reaction Co(CH3CH(CH2)NC(CH3)NCH(CH3)CH3)(iPr-amd)* → Co(iPr-amd)* + CH3CH(CH2)NC(CH3)NCH(CH3)CH3* on Al/Co-terminated CoAl(110), iPr-amd: N,N'-diisopropylacetamidinate by RPBE//rev-vdW-DF2 (remark: the program warned about an electronic state) → transition-state energy relative to the adsorbed reactant 1.17 eV
elementary step CH3CHO* + * → CH2CHO* + H* on Cu(111) by optB88-vdW//rev-vdW-DF2 (remark: the same calculation in rev-vdW-DF2 missed its lab check) → transition-state energy relative to the adsorbed reactant 1.06 eV, TS energy vs. gas-phase reactant 0.65 eV
CH3CH2CH2CH* → CH3CH2CH2C* + H* on the Si-terminated Mo3Si(110) surface by r2SCAN+rVV10//rev-vdW-DF2 (remark: the same calculation in rev-vdW-DF2 missed its lab check) → transition-state energy relative to the adsorbed reactant 0.46 eV
MoSi2(10-11) surface reaction SiFI2* → SiFI* + I* (hexagonal crystal structure, Si-terminated slab) by r2SCAN+rVV10//rev-vdW-DF2 (remark: the same calculation in rev-vdW-DF2 missed its lab check; an adsorbate has partly split; the surface itself rearranges) → transition-state energy relative to the adsorbed reactant 0.10 eV